{"formula": "MgLa3Ru", "sg": "Pm-3m", "case": "+0.5% biaxial strain in the (001) plane", "xc": "PBEsol", "computed electronic band gap [eV]": 0.00}